Simulation summary

formula	symmetry	system	method	result
tetragonal HfMnIr2Co2Al2	P-4m2, no. 115	-	DFT (PBEsol)	density of states within about 0.4 eV of the Fermi level 0.309 states/eV per atom; spin polarisation near the Fermi level 43.62 %; largest spin moment on one atom 3.087 μB
trigonal LaScNi2Si2(11-20) slab	P-3m1, no. 164	thickness t = 6.2 Å	r2SCAN+rVV10	work function 3.81 eV